Ge6SiC [P3m1, no. 156] (-3.6% biaxial strain in the (0001) plane, other dimensions held) was studied in N12, where its electronic DOS in a window of about ±0.2 eV centered on the Fermi energy equals 0.088 states/eV per atom, its energy difference ΔE with respect to the unstrained lattice equals 34.62 meV/atom and its average in-plane stress (tensile positive) equals -8.329 GPa.